Computed values

crystal & symmetry & case & theory & remark & result \\
\hline
B-doped diamond (C) with a dopant concentration of 10^18.75 cm⁻³, annealed at 575 °C after growth at 1700 °C and a hydrogen pressure of 10^−3 bar & - & - & VASP (PBEsol with hybrid band edges) & hydrogen from H2 or its compound with the anion, whichever gives it the lower chemical potential; an upper limit & log10 of the compensating charge density in cm⁻³ 12 \\
doped Si layer (d = 40 nm, N_P = 4×10²⁰ cm⁻³) on a substrate with N_B = 2×10¹⁸ cm⁻³ after t = 0.001 s at T = 1165 °C & - & - & our DFT code (PBEsol) & - & R_s 132 Ω/sq; active surface dopant concentration N_s 30.6 10¹⁹ cm⁻³ \\
F–Si(NH)–S–Si(O)–Cl dimers & - & - & GGA-PBE & - & steric and strain contribution to the energy 2.16 eV per dimer; IE 5.85 eV \\
NdNiRuAs2 & P4/nmm & - & r²SCAN & - & enthalpy of formation -0.89 eV atom⁻¹ \\
stannite-type ZnCu2SiTe4(001) surface & - & against: TiO2 & HSE06, with the vacuum from r2SCAN+rVV10 & - & E_vac − E_VBM (HSE06) 4.77 eV; electron affinity (EA) from the HSE06 hybrid functional 3.74 eV \\
SbTe3 & C2 & - & r2SCAN+rVV10 & - & cell volume per atom 32.6 Å³/atom \\
ScS2(10-10) surface & P-3m1 & - & GGA-PBE & - & surface energy γ 0.12 J/m² \\
Cu: the Cu(100) surface with 1 Cu and 2 Si added, structure 831f54 & - & - & our DFT code (PBEsol) & - & energy relative to the initial configuration -0.15 eV \\
PdLi3 & Fm-3m & - & r²SCAN & - & enthalpy of formation -0.26 eV atom⁻¹ \\
post-aragonite BaCO3 & - & - & r²SCAN & - & self-trapping energy for holes 0.75 eV; self-trapped hole level depth 1.97 eV \\
LaBa2Na5O6 & Cm & - & r²SCAN & - & enthalpy of formation -2.15 eV atom⁻¹ \\
InCuTl2Cl6 & R3 & element: Cu, temperature: 600, vacancies: 0 & PET-MAD corrected by r2SCAN+rVV10, by classical dynamics & - & logarithm of the copper tracer diffusion coefficient D* (or its upper limit) in the pristine crystal at 600 K -5.26 log₁₀ of cm²/s; log₁₀ Cu-ion conductivity (or upper bound) of the defect-free crystal at 600 K from MD with a DFT-corrected potential -1.14 S/cm; activation energy for Cu diffusion in the perfect crystal from MD with a DFT-corrected potential 0.30 eV \\